DFT results

Compound; Symmetry; Case; Method; Remark; Result
beta-HfNBr; R-3m; (0001) surface; band alignment in G0W0 (on r²SCAN's bands); -; "ionization energy (G0W0) 7.22 eV; electron affinity χ at the G_0W_0 level 4.07 eV"
ordered GeTe0.5Se0.5; R-3m; (10-14) facet; band alignment in G0W0 (on r²SCAN's bands); the crystal distorts in a learned potential; "ionization energy (G0W0) 4.56 eV; EA (G0W0, most stable surface) 4.08 eV"
HgLu2S2Se2; R-3m; (0001) facet; band alignment in G0W0 (on r²SCAN's bands); the crystal distorts in a learned potential; "ionization energy (G0W0) 7.84 eV; electron affinity χ at the G_0W_0 level 5.26 eV"
O11V2W2; P-1; (0 0 1) facet; band alignment in G0W0 (on r²SCAN's bands); -; "ionization energy (G0W0) 9.22 eV; EA (G0W0, most stable surface) 6.00 eV"
Al2TeO6; P42/mnm; (101) surface; band alignment in G0W0 (on r²SCAN's bands); -; "ionization energy (G0W0) 9.00 eV; EA (G0W0, most stable surface) 3.65 eV"
Li2BiTaO6; R-3; (0001) surface; band alignment in G0W0 (on r²SCAN's bands); -; "ionization energy (G0W0) 8.25 eV; EA (G0W0, most stable surface) 4.39 eV"
CdHgInO14Ta3Tl2; P-1; (0 1 -1) facet; band alignment in G0W0 (on r²SCAN's bands); "about 0.5 eV less on a face of like energy; a learned potential puts a cut that couldn't be used 0.10 J/m² lower"; "ionization energy (G0W0) 8.57 eV; EA (G0W0, most stable surface) 6.43 eV"
CsLiTe; P4/nmm; (1 0 0) facet; band alignment in G0W0 (on r²SCAN's bands); -; "ionization energy (G0W0) 5.06 eV; electron affinity χ at the G_0W_0 level 1.15 eV"
Na6Nb5SbF36; P1; (001) surface; band alignment in G0W0 (on r²SCAN's bands); from the mean of two unlike faces; "ionization energy (G0W0) 13.52 eV; EA (G0W0, most stable surface) 3.29 eV"
CdMgO12Pb2Te2; P-3; (0001) facet; band alignment in G0W0 (on r²SCAN's bands); -; "ionization energy (G0W0) 9.10 eV; EA (G0W0, most stable surface) 6.17 eV"
GaNaTe2; I-42d; (1 0 1) facet, against: water; band alignment in G0W0 (on r²SCAN's bands); from the mean of two faces 0.3 eV apart; "ionization energy (G0W0) 6.19 eV; electron affinity χ at the G_0W_0 level 3.42 eV; height of the G0W0 conduction band minimum above the proton reduction level at pH 7 0.60 eV; hole driving force for water oxidation (G0W0, pH 7) 0.93 eV; limiting driving force for water splitting at pH 7 on the most stable surface (G0W0) 0.60 eV"
HfN2Ra; P4/nmm; (0 0 1) facet; band alignment in G0W0 (on r²SCAN's bands); -; "ionization energy (G0W0) 2.36 eV; EA (G0W0, most stable surface) 0.15 eV"
BaO9Te3; P2_1/m; (0 0 1) facet; G0W0@r²SCAN, with the vacuum from r²SCAN; -; "ionization energy (G0W0) 7.34 eV; electron affinity χ at the G_0W_0 level 3.51 eV"
BaO5Sn2; C2/c; (1 0 0) facet; G0W0@r²SCAN, with the vacuum from r²SCAN; -; "ionization energy (G0W0) 5.23 eV; electron affinity χ at the G_0W_0 level 1.51 eV"
ClF2In; C222_1; (1 0 0) facet; band alignment in G0W0 (on r²SCAN's bands); -; "ionization energy (G0W0) 11.54 eV; EA (G0W0, most stable surface) 5.82 eV"
Al2C11O6Sc2Si11; P3m1; (0001) facet; band alignment in G0W0 (on r²SCAN's bands); -; "ionization energy (G0W0) 8.55 eV; EA (G0W0, most stable surface) 5.61 eV"
Sr4YBi2AlO12; R-3; (10-14) surface; band alignment in G0W0 (on r²SCAN's bands); from the mean of two faces 1.2 eV apart; "ionization energy (G0W0) 6.35 eV; electron affinity χ at the G_0W_0 level 2.70 eV; height of the G0W0 conduction band minimum above the proton reduction level at pH 7 1.33 eV; hole driving force for water oxidation (G0W0, pH 7) 1.10 eV; limiting driving force for water splitting at pH 7 on the most stable surface (G0W0) 1.10 eV"
sodium tetrachloromercurate(II) (Na2HgCl4); Fd-3m; (3 1 0) facet; band alignment in G0W0 (on r²SCAN's bands); about 0.6 eV less on a face of like energy; "ionization energy (G0W0) 9.35 eV; EA (G0W0, most stable surface) 3.93 eV"
FGa3O4; C2/m; (0 0 1) facet; band alignment in G0W0 (on r²SCAN's bands); -; "ionization energy (G0W0) 11.68 eV; EA (G0W0, most stable surface) 6.85 eV"
ordered Mg0.5Hg0.5O; R-3m; (01-12) facet; band alignment in G0W0 (on r²SCAN's bands); -; ionization energy (G0W0) 7.20 eV
LuNaTe2; R-3m; (10-14) facet; band alignment in G0W0 (on r²SCAN's bands); about 1.9 eV less on a face of like energy; "ionization energy (G0W0) 5.81 eV; EA (G0W0, most stable surface) 3.33 eV"
Na3O6Pr2Y; Fddd; (0 0 1) facet, against: Si; band alignment in G0W0 (on r²SCAN's bands); 4f levels left out; "ionization energy (G0W0) 5.76 eV; electron affinity χ at the G_0W_0 level -0.14 eV; CBO vs Si (G0W0, most stable face) 4.75 eV; energy barrier for hole injection from silicon at the most stable face in one-shot GW -0.18 eV; minimum band offset relative to Si (G0W0) -0.18 eV"
InMoNbO7; P2_1/m; (1 0 -1) facet; band alignment in G0W0 (on r²SCAN's bands); -; "ionization energy (G0W0) 9.54 eV; EA (G0W0, most stable surface) 5.82 eV"
Nb2O8RbTa; Cmcm; (0 1 0) facet, atoms: as cut; band alignment in G0W0 (on r²SCAN's bands); -; "ionization energy (G0W0) 5.32 eV; electron affinity χ at the G_0W_0 level 0.62 eV"